Computed values

| Compound | Space group | Case | Method | Remark | Substitution energy [eV] |
|---|---|---|---|---|---|
| TaTe$_4$Zr | P$\bar{3}$m1 | substitutional Cr on the Ta site (Cr$_{Ta}$), 1 in 4 | rev-vdW-DF2 | - | 0.46 |
| Hg2SSe | P3m1 | Bi substituting for S (site 1 of 2), 1 in 8 | r2SCAN meta-GGA | - | 1.67 |
| ordered Ga$_{0.4}$In$_{0.6}$As | Cm | substitutional Ge on the In site (Ge$_{In}$) (site 3 of 3), 1 in 9 | DFT (PBEsol) | doubtful | 0.61 |
| η2-AlCu | C2/m | Si substituting for Al (next to 5 Al and 6 Cu), 1 in 15 | PET-OMat-S (machine-learned potential) | - | 0.68 |
| GaSb | P3m1 | substitutional Mg on the Ga site (Mg$_{Ga}$), 1 in 18 | DFT (PBEsol) | doubtful | 0.09 |
| Hg$_2$MnS$_3$ | I$\bar{4}$m2 | substitutional As on the S site (As$_{S}$) (next to 2 Hg and 2 Mn), 1 in 12 | MACE-MPA-0 (machine-learned potential) | - | 0.99 |
| ordered In$_{0.8}$Ga$_{0.2}$Sb | Cm | substitutional Cd on the In site (Cd$_{In}$) (site 3 of 4), 1 in 12 | DFT (PBEsol) | - | 0.48 |
| Mo$_3$S$_8$Ta | P$\bar{6}$m2 | substitutional Re on the Mo site (Re$_{Mo}$) (site 1 of 2), 1 in 9 | PBE+D3(BJ) | - | 1.50 |
| Co$_2$Si$_2$Zr | I4/mmm | substitutional Nb on the Zr site (Nb$_{Zr}$), 1 in 5 | DFT (PBEsol) | - | 1.32 |
| FeI$_2$ | P$\bar{3}$m1 | substitutional Ag on the Fe site (Ag$_{Fe}$), 1 in 8 | rev-vdW-DF2 | - | -0.25 |
| C3Si | P3m1 | As substituting for Si, 1 in 9 | DFT-LDA | doubtful: it includes the strain energy of another functional's geometry | 3.69 |
| Bi$_3$SbSe$_3$Te$_3$ | - | substitutional I on the Se site (I$_{Se}$) (next to 3 Bi) in a sheet, 1 in 6 | DFT-LDA | doubtful: it includes the strain energy of another functional's geometry | -0.10 |
| Zn3In2Te6 | P3m1 | Hg substituting for In (4-fold site), 1 in 6 | PET-OMat-S (machine-learned potential) | doubtful: it includes the strain energy of another functional's geometry | 0.39 |
| TiFe | Pm-3m | Ag substituting for Fe, 1 in 16 | DFT (PBEsol) | - | 2.28 |
| BiRuO3 | R3c | Sn substituting for Bi, 1 in 6 | AM05 | doubtful: it includes the strain energy of another functional's geometry | -0.38 |
| CSZr$_2$ MAX phase | - | substitutional Sc on the Zr site (Sc$_{Zr}$), 1 in 16 | r2SCAN meta-GGA | - | -0.13 |